{"compound": "CoRu3Ga4", "space_group": "P4/mmm", "method": "r2SCAN", "energy of formation [eV per atom]": -0.29}
{"compound": "orthorhombic Ca2AsN3", "space_group": "No. 64", "method": "r2SCAN", "energy of formation [eV per atom]": -0.81}
{"compound": "trigonal Sc3SnCN", "space_group": "No. 164", "method": "r2SCAN", "energy of formation [eV per atom]": -1.17}
{"compound": "monoclinic K3Ba2NpO6", "space_group": "No. 12", "method": "r2SCAN", "energy of formation [eV per atom]": -2.60}
{"compound": "Al8SiO14", "space_group": "Pmc21", "method": "r2SCAN", "energy of formation [eV per atom]": -3.17}
{"compound": "RbLa2C6O6N6Cl", "space_group": "P63/m", "method": "r2SCAN", "energy of formation [eV per atom]": -1.42}
{"compound": "monoclinic Ag3Co2Cl8", "space_group": "No. 12", "method": "r2SCAN+U", "energy of formation [eV per atom]": -0.77}
{"compound": "Ti5B2As", "space_group": "I4/mcm", "method": "r2SCAN", "energy of formation [eV per atom]": -0.78}
{"compound": "triclinic C11H11IN2O2", "space_group": "No. 2", "method": "r2SCAN+rVV10", "energy of formation [eV per atom]": -0.11}
{"compound": "rhombohedral SrCa8Ag6", "space_group": "No. 148", "method": "r2SCAN", "energy of formation [eV per atom]": -0.18}
{"compound": "tetragonal Zr4RhSi", "space_group": "No. 97", "method": "r2SCAN", "energy of formation [eV per atom]": -0.68}
{"compound": "triclinic Bi5MnFe4O15", "space_group": "No. 1", "method": "r2SCAN+U", "energy of formation [eV per atom]": -1.56}
{"compound": "cubic MgZrIrPt", "space_group": "No. 216", "method": "r2SCAN", "energy of formation [eV per atom]": -0.89}
{"compound": "monoclinic ordered RuTe0.5Se1.5", "space_group": "No. 6", "method": "r2SCAN+rVV10", "energy of formation [eV per atom]": -0.37}
{"compound": "hexagonal Y3PtAl3Sn2", "space_group": "No. 189", "method": "r2SCAN", "energy of formation [eV per atom]": -0.87}
{"compound": "tetragonal La4PdZn", "space_group": "No. 124", "method": "r2SCAN", "energy of formation [eV per atom]": -0.35}